Calculated properties

La4Br5Cl (C2/m), (010) surface, 8.0 Å film / HSE06 hybrid DFT / calculated energy band gap 0.0 eV